First-principles data

| Formula | Space group | Functional | Electron-phonon coupling λ in r2SCAN |
|---|---|---|---|
| hexagonal Cu3Sn | P6_3/mmc | linear response in r2SCAN | 0.31 |